First-principles data

amorphous Ga-Zn oxide (Ga:Zn = 5:1), Ga atom (bonded to 4 O at 1.81 to 1.90 Å), defect-free, quenched sample 8 by r²SCAN with semicore states (remark: such values missed their lab check; a learned potential made the glass) => gallium-71 quadrupolar coupling C_Q -19.8 MHz